{"compound": "Sn4Hg2TeSSe4", "space_group": "Cmmm, orthorhombic", "method": "r²SCAN-L", "computed Eg [eV]": 0.00}
{"compound": "Pb2FeLiO6", "system": "film, in (010) orientation,, about 8 Å thick (on the ordered crystal's own axes), with Zr for the outermost Pb", "method": "BEEF-vdW", "computed Eg [eV]": 0.00}